4H-SiC, complex formed by arsenic on the silicon site and a silicon-on-carbon antisite, 4H polytype, charge -1, on the C site with 4 Si at 1.88 to 1.90 Å and the Si site with 4 C at 1.88 to 1.89 Å, atom: Si with 3 Si at 2.17 to 2.19 Å and 1 As at 2.23 Å, part of the defect
functional: HSE06 ΔSCF on r2SCAN geometries
remark: such values missed their lab check; the frozen core may make Si's shifts 10 to 20% too large
Si 2p XPS chemical shift vs. the mean of all silicon sites in the defect-free crystal: -2.82 eV

SiO2 on the polar faces of 4H-SiC, Si atom (bonded to 3 O at 1.64 Å and 1 Si at 2.41 Å; 1.4 Å from the defect's centre; 2.6 Å into the amorphous SiO2 from the interface at the Si face (0001) of 4H-SiC) at an O vacancy (charge +2; 2.7 Å into the amorphous SiO2 from the interface at the Si face (0001) of 4H-SiC) in a stack
functional: HSE06 ΔSCF
remark: atoms' shifts narrowly missed their lab check; one small model of the interface; the frozen core made Si's shifts 12% too large in test molecules; includes this model's interface dipole; not converged with the cell's size
ΔBE(Si 2p) vs. the interior average of defect-free 4H-SiC: 2.13 eV